First-principles data

Calculations on a metal–ferroelectric–metal stack (P4mm PbZr0.5Ti0.5O3 (001) film, NiAl (001) electrodes with Ni termination, short-circuited) (17 cation planes thick, ending in PbO, ordered alloy, CsCl-type NiAl strained to fit the film, abrupt single-domain model, at the interface that the polarization points toward) with r2SCAN+rVV10 (remark: not checked against measurements) yield an areal density of O(film)–Ni(electrode) contacts of 3.1 per nm², a minimum d(O–Ni) across the interface (film O, electrode Ni) of 2.14 Å, an average O(film)–Ni(electrode) bond length of 2.14 Å, an areal density of Pb(film)–Ni(electrode) contacts of 6.3 per nm², a minimum d(Pb–Ni) across the interface (film Pb, electrode Ni) of 2.43 Å and an average Pb(film)–Ni(electrode) bond length of 2.43 Å.